DFT results

With PBE0-D3(BJ)//ωB97X-D3(BJ), we obtain for the gas-phase dissociative electron attachment e⁻ + InCl2(SMe) → InCl2 + SMe⁻ (remark: not checked against measurements) a thermodynamic threshold (T = 0 K) of 1.02 eV.

With CCSD(T)//ωB97X-D3(BJ), we obtain for dissociative electron ionisation of isolated Nb(NH2) (products: Nb, NH2⁺, 2 e⁻) (remark: not checked against measurements) a thermodynamic threshold (T = 0 K) of 15.04 eV.

With PBE0-D3(BJ)//ωB97X-D3(BJ), we obtain for the gas-phase dissociative ionization e⁻ + CFClBr → CFBr⁺ + Cl + 2 e⁻ (remark: not checked against measurements) a thermodynamic threshold (T = 0 K) of 12.48 eV.

With CCSD(T)//ωB97X-D3(BJ), we obtain for the gas-phase ion-pair formation e⁻ + BCl(NMe2) → BCl⁻ + NMe2⁺ + e⁻ (remark: not checked against measurements; a ground state's spin is unsure; the ion is taken intact, though it has a lower isomer) a thermodynamic threshold (T = 0 K) of 12.64 eV.

Calculations on the gas-phase dissociative electron attachment e⁻ + MgCl(SMe) → MgCl⁻ + SMe with CCSD(T)//ωB97X-D3(BJ) (remark: not checked against measurements) yield a thermodynamic threshold (T = 0 K) of 1.62 eV.

Calculations on the reaction Mo(CO)2(PH3)(g) + e⁻ → Mo(CO)2⁺(g) + PH3(g) + 2e⁻ with ωB97M-V//ωB97X-D3(BJ) (remark: not checked against measurements; unsure, as CCSD(T) disagrees) yield a thermodynamic threshold (T = 0 K) of 8.38 eV.

With CCSD(T)//ωB97X-D3(BJ), we obtain for the MnF + O⁻ channel of DEA to gaseous MnOF (remark: not checked against measurements) a thermodynamic threshold (T = 0 K) of 2.57 eV.

Calculations on the reaction AlHCl(g) + e⁻ → AlCl⁺(g) + H⁻(g) + e⁻ with CCSD(T)//ωB97X-D3(BJ) (remark: not checked against measurements) yield a thermodynamic threshold (T = 0 K) of 10.01 eV.

With CCSD(T)//ωB97X-D3(BJ), we obtain for dissociative electron attachment to gas-phase AlH(vinyl) yielding AlH⁻ and neutral C2H3 (remark: not checked against measurements) a thermodynamic threshold (T = 0 K) of 2.09 eV.

Calculations on the gas-phase ion-pair formation e⁻ + ReO(OMe) → ReO⁻ + OCH3⁺ (rearranged) + e⁻ with B2GP-PLYP-D3(BJ)//ωB97X-D3(BJ) (remark: not checked against measurements) yield a thermodynamic threshold (T = 0 K) of 10.47 eV.

With PBE0-D3(BJ)//ωB97X-D3(BJ), we obtain for the gas-phase dissociative electron attachment e⁻ + MoO(OMe) → MoO + OCH3⁻ (remark: not checked against measurements) a thermodynamic threshold (T = 0 K) of 2.95 eV.

Calculations on the gas-phase ion-pair formation e⁻ + ZnEt2(NMe3) → ZnEt(NMe3)⁺ + C2H5⁻ + e⁻ with PBE0-D3(BJ)//ωB97X-D3(BJ) (remark: not checked against measurements) yield a thermodynamic threshold (T = 0 K) of 7.79 eV.

With PBE0-D3(BJ)//ωB97X-D3(BJ), we obtain for the gas-phase ion-pair formation e⁻ + SiI(NMe2)2 → Si(NMe2)2⁺ + I⁻ + e⁻ (remark: not checked against measurements) a thermodynamic threshold (T = 0 K) of 6.10 eV.

With CCSD(T)//ωB97X-D3(BJ), we obtain for the dissociative (e,2e) ionization of gas-phase TeO(OH)2 to OH⁺ and neutral TeO(OH) (remark: not checked against measurements) a thermodynamic threshold (T = 0 K) of 16.20 eV.

With PBE0-D3(BJ)//ωB97X-D3(BJ), we obtain for the gas-phase DEA pathway of Ru(OH)2 with Ru(OH)⁻ as the ionic fragment and OH as the neutral fragment (remark: not checked against measurements; a ground state's spin is unsure) a thermodynamic threshold (T = 0 K) of 3.05 eV.

With B2GP-PLYP-D3(BJ)//ωB97X-D3(BJ), we obtain for the gas-phase dissociative ionization e⁻ + WO2H → WO2⁺ + H + 2 e⁻ (remark: not checked against measurements) a thermodynamic threshold (T = 0 K) of 11.87 eV.

Calculations on the gas-phase dissociative ionization e⁻ + pyrrolidine → C4H8N (SMILES [CH]1CCCN1) + H⁺ + 2 e⁻ with PBE0-D3(BJ)//ωB97X-D3(BJ) yield a thermodynamic threshold (T = 0 K) of 17.26 eV.

Calculations on the gas-phase dissociative electron attachment e⁻ + CH2=CMeCOOMe → CH3C(CH2)C(O)OCH2 + H⁻ (parent molecule: methyl methacrylate) with B2GP-PLYP-D3(BJ)//ωB97X-D3(BJ) (remark: not checked against measurements; a structure keeps a stray imaginary mode) yield a thermodynamic threshold (T = 0 K) of 3.60 eV.

Calculations on electron-impact ion-pair formation from gas-phase MoCl(NH2) yielding MoCl⁺ and NH2⁻ with r²SCAN-D4//ωB97X-D3(BJ) (remark: not checked against measurements) yield a thermodynamic threshold (T = 0 K) of 11.07 eV.

With PBE0-D3(BJ)//ωB97X-D3(BJ), we obtain for the gas-phase dissociative ionization e⁻ + Ir(Me-amd)(CO) → Ir(CO) + Me-amd⁺ (rearranged) + 2 e⁻ (Me-amd: N,N'-dimethylacetamidinato) (remark: not checked against measurements) a thermodynamic threshold (T = 0 K) of 11.70 eV.

With r²SCAN-D4//ωB97X-D3(BJ), we obtain for the gas-phase dissociative electron attachment e⁻ + 4-ClC6H4NH2 → C6H4Cl⁻ (SMILES Clc1cc[c]cc1) + NH2 (parent molecule: 4-chloroaniline) (remark: not checked against measurements) a thermodynamic threshold (T = 0 K) of 2.99 eV.

Calculations on the gas-phase dissociative ionization e⁻ + Hf(CF3)Cl3 → Hf(CF3)Cl2 + Cl⁺ + 2 e⁻ with r²SCAN-D4//ωB97X-D3(BJ) (remark: not checked against measurements) yield a thermodynamic threshold (T = 0 K) of 18.46 eV.

With CCSD(T)//ωB97X-D3(BJ), we obtain for the gas-phase electron-impact dissociative ionization GeBr2I + e⁻ → I⁺ + GeBr2 + 2e⁻ (remark: not checked against measurements) a thermodynamic threshold (T = 0 K) of 11.07 eV.

With r²SCAN-D4//ωB97X-D3(BJ), we obtain for the gas-phase dissociative ionization e⁻ + Zr(OMe)3(SMe) → Zr(OMe)2(SMe)⁺ + OCH3 + 2 e⁻ (remark: not checked against measurements) a thermodynamic threshold (T = 0 K) of 10.66 eV.